Calculated properties

Co$_{9}$Mo$_{2}$V in P$\bar{3}$m1, no. 164
functional: RPA@PBEsol
remark: doubtful: it includes the strain energy of another functional's geometry
energy of mixing from VCo3 and MoCo3 in the Pm-3m structure: 4.547 meV/atom